First-principles data

formula & system & functional & remark & result \\
\hline
L21 Ni$_2$ZrGa(111) surface & outermost layer Ni, subsurface Ga & DFT-r2SCAN & - & work function 4.34 eV \\
beta-gallium oxide & C–N complex (C$_{\mathrm{O}}$–N$_{\mathrm{O}}$) & DFT-HSE06 & C_O–N_O(+4) may not be converged; the host may rearrange around C_O–N_O(+4); C_O(+5) may not be converged & pair binding energy for Fermi level at the host's own trapped hole's level (energy released on pairing) -3.24 eV \\